Crystal  Space group  Functional  Formation enthalpy [eV per atom]
Rb₃NaSc₂Cl₉  P-3m1  r²SCAN+rVV10  -2.37
Ca₂HfIr₄Ge₃  P-4m2  r²SCAN  -0.78
Pt5SiAs  P4/mmm  r²SCAN  -0.31
Zn2Ga4Al  R-3m  r²SCAN  0.13
Ti2Pd2GaSb  I-42d  r²SCAN  -0.65
NiIrPt  P4mm  r²SCAN  -0.04
C12H12Cl2N4O4Pd  Cc  r²SCAN+rVV10  -0.18
La₃Rh₂PdIn₃  P-62m  r²SCAN  -0.84
Cs2CeThSe4  P2/m  r²SCAN+rVV10  -1.90
Mn₄AuC₂As  P-6m2  r²SCAN  -0.07
CuHgUI₆  C2  r²SCAN+rVV10  -0.61
Au₅In₄Sn  I4/m  r²SCAN  -0.19
HgGa₂SnCl₈  R-3m  r²SCAN+rVV10  -1.19
SrCaSb  I4/mmm  r²SCAN+rVV10  -1.12
In₆GeBr₈  R-3  r²SCAN+rVV10  -0.67
Ca₂Pt₄ZnSn₃  P-4m2  r²SCAN  -0.78
Nb₃Ir₄Zn  P4/mmm  r²SCAN  -0.52
Ho₂Fe₃Si₅  P4/mnc  r²SCAN  -0.57
C₄H₄ClN₃  Cmce  r²SCAN+rVV10  -0.10
Ta₅Al  Cmmm  r²SCAN  -0.09
HfMn₂B₂  I4/mmm  r²SCAN  -0.54
TbCu(SO₄)(OH)₃  Pnma  r²SCAN  -1.78
Ba₂TiRuO₆  Fm-3m  r²SCAN  -2.73
Nb3VRu2  Cmmm  r²SCAN  -0.28